Simulation summary

* BiNbO₄ in C2/c, no. 15, niobium-site molybdenum (Mo_Nb), 1 in 4: r²SCAN+D3(BJ)-ATM net spin magnetisation per cell 1 μ_B, maximum local spin moment 0.545 μ_B
* In6AlAs2Sb5 in Cm, neutral In vacancy (site 4 of 6), 42-atom cell: B3LYP (remark: doubtful) net spin magnetisation per cell 0.500 μ_B, maximum local spin moment 0.401 μ_B
* Mo3S5Te, P substituting for S (site 3 of 5) in a sheet, 1 in 15: DFT-PBEsol net spin magnetisation per cell 1 μ_B, maximum local spin moment 0.205 μ_B
* LiAlMo2O8 in P-1, W substituting for Mo (site 1 of 2), 1 in 8: DFT-HSE06 calculated largest E_g near the Fermi energy 5.362 eV, calculated energy gap between occupied and unoccupied states 5.362 eV
* NaIrPb₂O₆ in R3, no. 146, lead-site indium (In_Pb) (site 1 of 2), 1 in 6: r²SCAN-L density of states within about 0.4 eV of the Fermi energy 0.445 states/eV per atom
* Hf₂ZrN in Cmmm, no. 65: SevenNet-l3i5 (machine-learned potential) lowest q = 0 optical phonon frequency ν_opt (minus sign if imaginary) 89.09 cm^-1
* WN (110) surface in Pm3̄m, no. 221, 12.5 Å film: DFT-PBEsol calculated energy band gap 0.00 eV
* monoclinic ScOF in P2₁/c, no. 14: DFT-r2SCAN minimum interatomic distance 2.073 Å